Computed values

| Crystal | Symmetry | Case | Theory | Remark | Result |
|---|---|---|---|---|---|
| orthorhombic Tb<sub>3</sub>GaO<sub>6</sub> | Cmc2<sub>1</sub>, No. 36 | - | r2SCANh | - | ΔH<sub>f</sub> -3.48 eV atom⁻¹ |
| orthorhombic ZnBeO<sub>2</sub> | Pna2<sub>1</sub>, No. 33 | temperature: 300 | Boltzmann equation in PET-MAD, on a structure that the potential relaxed and DFT didn't | - | direction-averaged lattice thermal conductivity at 300 K from the phonon BTE with a machine-learning interatomic potential 20.93 W/(m K); κ<sub>L</sub> along the highest-κ<sub>L</sub> direction (BTE, MLIP, 300 K) 22.83 W/(m K); lowest principal lattice thermal conductivity (LTC) at 300 K from a phonon BTE calculation with a machine learning potential (MLP) 18.36 W/(m K); ratio of maximum to minimum directional lattice thermal conductivity at 300 K from the Boltzmann transport equation with a machine learning interatomic potential 1.24; average lattice thermal conductivity without isotope scattering at 300 K from the Boltzmann transport equation with a machine-learned interatomic potential 22.20 W/(m K); average phonon broadening relative to mode frequency at 300 K from the BTE with a machine-learning force field 0.96 % |
| orthorhombic ZnSiAsP | I2<sub>1</sub>2<sub>1</sub>2<sub>1</sub>, No. 24 | - | r2SCAN | - | ΔH<sub>f</sub> -0.33 eV atom⁻¹ |
| tetragonal Cu<sub>2</sub>BeSiS<sub>4</sub> | I-42m, No. 121 | - | HSE06 with spin-orbit coupling where it matters, at 300 K | - | HSE06 electron DOS mass 1.21 m0 |
| CuInGeSe4 | I-4 | - | r2SCAN | - | electronic dielectric constant 8.48 |
| ferropseudobrookite (iron dititanate) | - | - | Boltzmann equation in r2SCAN+U | without scattering by spins | r2SCAN+U Boltzmann-transport phonon thermal conductivity anisotropy factor (highest/lowest direction) at T = 300 K 1.12; κ<sub>lat</sub> along the lowest-conductivity axis (T = 300 K, BTE, r²SCAN+U) 7.43 W/(m K); average lattice thermal conductivity at 300 K from the Boltzmann transport equation with r2SCAN+U 7.74 W/(m K); r2SCAN+U direction-averaged lattice thermal conductivity κ<sub>L</sub> for 50 nm grains at 300 K 4.2 W/(m K) |
| orthorhombic CaPb<sub>3</sub>Se<sub>4</sub>(110) surface | Cmmm, No. 65 | - | r2SCAN | - | surface energy per unit area 0.36 J/m2 |
| monoclinic SrZr<sub>5</sub>O<sub>11</sub> | P2<sub>1</sub>/c, No. 14 | - | r2SCANh | - | calculated direct gap E<sub>g</sub>^dir 5.79 eV; calculated SOC-corrected band gap 5.79 eV; theoretical density 4.83 g/cc; formation energy with respect to competing phases 107 meV/atom |